{"compound": "Sn4S7Se", "space_group": "R3m", "system": "neutral Se-on-Sn antisite (next to 6 S), 24-atom cell, from the pure elements", "method": "PET-MAD-S 1.6 (machine-learned potential)", "defect formation enthalpy ΔH_f [eV]": 2.65}
{"compound": "pyrite-type palladium diselenide", "system": "arsenic at the selenium position (AsSe), 1 out of 16", "method": "r2SCAN", "D(E) averaged from about 0.4 eV below to about 0.4 eV above E_F [states/eV per atom]": 0.527}
{"compound": "Co7Zr4Si6", "space_group": "Im-3m", "system": "tungsten at the zirconium position (WZr), 1 out of 8", "method": "PBEsol", "substitutional energy [eV]": 2.41}
{"compound": "InAl3", "space_group": "Pm-3m", "method": "MACE-MPA-0 (machine-learned potential)", "formation energy per atom [eV atom⁻¹]": 0.15}